DFT results

Within SCAN+rVV10, Bi2SeO6 in Ccce is found to have a mean electron effective mass of 0.47 electron masses.
CsKSiH6 in F-43m was studied in hybrid DFT (HSE06), where its mean electron effective mass equals 0.45 electron masses.
Y2PbTe4 in C2/m was studied in DFT-LDA, where its mean electron effective mass equals 0.27 electron masses.
YMn3Al3GaO12 in R-3 was studied in DFT (PBEsol) (remark: not the ground state; doubtful), where its mean electron effective mass equals 1.58 electron masses.
Within r2SCAN+D3(BJ), a two-dimensional (2D) nanosheet of 2H-MoSSe (3 ML) (remark: doubtful: the gap is so narrow that the bands may be inverted) is found to have a mean electron effective mass of 0.49 electron masses.
Within DFT (r2SCAN), Pb2SnSTeSe in Cmcm is found to have a mean electron effective mass of 0.19 electron masses.
Within DFT (PBEsol), Ga5NP4 in Imm2 (remark: doubtful: the gap is so narrow that the bands may be inverted) is found to have a mean electron effective mass of 0.09 electron masses.
Within DFT-LDA, a two-dimensional (2D) nanosheet of W2S3Te in P2/m (3 ML) is found to have a mean electron effective mass of 0.55 electron masses.
Within mBJ, SrGaNbO5 in C2/c is found to have a mean electron effective mass of 1.25 electron masses.
SrAl2S4 in I422 was studied in DFT (PBEsol), where its mean electron effective mass equals 0.45 electron masses.
Cd3ZnTe4 in Cm was studied in TASK, where its mean electron effective mass equals 0.14 electron masses.
LiCaAs in P4/nmm was studied in LAK, where its mean electron effective mass equals 0.28 electron masses.
Within DFT (PBEsol), CdHgMgO3 in Cc (remark: doubtful: the gap is so narrow that the bands may be inverted) is found to have a mean electron effective mass of 0.09 electron masses.
Within SCAN+rVV10, CaMg2S3 in Immm is found to have a mean electron effective mass of 0.45 electron masses.
Within HISS+SOC, CdZn4Se4Te in R3m is found to have a mean electron effective mass of 0.13 electron masses.
Within DFT (PBEsol), Sc2AlNbO7 in Cm (remark: doubtful) is found to have a mean electron effective mass of 2.29 electron masses.
Within DFT (PBEsol), MgWO4 in I41/a is found to have a mean electron effective mass of 1.54 electron masses.
Na3Ag2AuC6 in C2/m was studied in rev-vdW-DF2, where its mean electron effective mass equals 0.34 electron masses.
CaTlTeI in R3m was studied in DFT (r2SCAN), where its mean electron effective mass equals 0.98 electron masses.
Within DFT (PBEsol), CdS in Cmc21 is found to have a mean electron effective mass of 0.11 electron masses. Experiment gives CdS (phase not stated) an electron mass of 0.21 m_e (weighted average over directions).
Within hybrid DFT (HSE06), Mg2Cd2Te3S in Cm is found to have a mean electron effective mass of 0.18 electron masses.
A two-dimensional (2D) nanosheet of InSbO3 in R-3 (3 ML) was studied in MS0 (remark: doubtful), where its mean electron effective mass equals 1.91 electron masses.
Li4SiGeS6 in Cm was studied in DFT (r2SCAN), where its mean electron effective mass equals 0.49 electron masses.
Within DFT-LDA, SrZnO2 in P3121 is found to have a mean electron effective mass of 0.35 electron masses.